Compound  Space group  Functional  Remark  Mixing enthalpy with respect to C2/m CuInF4 and C2/m LiInF4 [meV per atom]
LiCuIn2F8  C2/m  MS2  doubtful: it includes the strain energy of another functional's geometry  12.52